Computed values

HSE06 gives a Cl substitutional on C (ClC) in 4H-SiC (at a hexagonal (h) C lattice site, total spin moment 1 μB in the +2 charge state and 0 μB in the +1 charge state) (remark: the spin is unsure; such energies were too low in their lab check) a vertical photoluminescence energy for electron capture at charge +2 of 0.64 eV, an E_opt (vertical), electron photoionization to the conduction band from charge +1 of 1.38 eV, a vertical transition energy for radiative hole capture, initial charge state +1 of 1.76 eV and an optical ionization energy (vertical) for hole detrapping from charge +2 of 2.50 eV.
r²SCAN+rVV10 predicts that an antiparallel bilayer of GaSe-type AlS on H-MoTe2 in AbA CbbC stacking (site order bottom to top, uppercase = anion, coherently strained layers) (remark: not checked against measurements) has an absolute K-point VBM position (referenced to the vacuum above) of -4.987 eV, a layer-projected weight of the valence band maximum (VBM) on layer 1 from the bottom of 100 %, a layer-projected weight of the valence band maximum (VBM) on layer 2 from the bottom of 0.00 %, an E_CBM at M w.r.t. the vacuum above the top surface of -4.059 eV, a layer 1 contribution to the CBM (layers counted from the bottom) of 3 % and a layer 2 contribution to the CBM (layers counted from the bottom) of 97 %.